Simulation summary

Compound & Symmetry & Method & Result \\
\hline
V2RhSi2 & P4/mbm & hybrid DFT (HSE06) & density of states within about 0.2 eV of the Fermi level 0.502 states/eV per atom \\
Ti3Mo3Al2 & Pmm2, orthorhombic & MACE-MPA-0 (machine-learned potential) & lowest optical phonon at the zone centre (negative if imaginary) 129.5 cm⁻¹ \\